We ran r2SCAN on V_Si decorated with H near the a-SiO2/a-InGaZnO4 interface (1.8 Å into the amorphous SiO2 from interface 1) (remark: one site in one model; includes a wider rearrangement of the stack; not checked against measurements) and found that its binding energy (positive if bound) relative to interstitial H 4.1 Å into the amorphous SiO2 (Fermi level at the VBM of amorphous InGaZnO4) is 1.51 eV and its binding energy (positive if bound) relative to interstitial H 4.1 Å into the amorphous SiO2 (Fermi level at mid-gap of amorphous InGaZnO4) is 2.24 eV.